r2SCAN+rVV10 predicts that a free-standing (011) film of 12 cation layers cut from antipolar orthorhombic (Pbca) HfO2 (indexed on a 10.0 × 5.2 × 5.0 Å cell, bare) (remark: not checked against measurements) has a surface energy (mean of both faces) of 2.19 J/m2, an energy relative to the bulk monoclinic (P21/c) phase of 435.5 meV per cation, an energy of the crystal that it was cut from relative to the bulk monoclinic (P21/c) phase of 24.0 meV per cation and a magnitude of the difference between its faces' vacuum levels of 0.00 eV. one-shot HSE06 on r2SCAN+rVV10 orbitals and geometries gives a vacuum-separated Hf<sub>0.5</sub>Zr<sub>0.5</sub>O<sub>2</sub> (111) slab containing 5 cation layers and constructed from the monoclinic structure (space group P21/c) (Hf and Zr in alternate planes, with 1 × (O replaced by 2 Cl) on each face per 49 Å² cell) (remark: not checked against measurements) a surface energy (mean of both faces, relative to the crystal and free HCl and H2O at 0 K) of 0.84 J/m2, an energy relative to the bulk monoclinic (P21/c) phase and free HCl and H2O at 0 K of 257.3 meV per cation, an energy change from the bare film (per O replaced by 2 Cl, taking up HCl and giving off H2O, negative if favorable) of -1.383 eV and a change in ionisation energy from the bare film (from the bulk band edge, mean of both faces) of 1.04 eV. r2SCAN+rVV10 predicts that a substrate-free ZrO<sub>2</sub> film with a thickness of 6 cation layers, cut parallel to the (100) plane of the polar Pca21 crystal (polar axis c, with 3 H2O taken up on each face per 26 Å² cell) (remark: this method missed its lab check) has a surface energy (mean of both faces, relative to the crystal and free H2O at 0 K) of -0.54 J/m2 and an energy change from the bare film (per H2O taken up, negative if favorable) of -1.235 eV.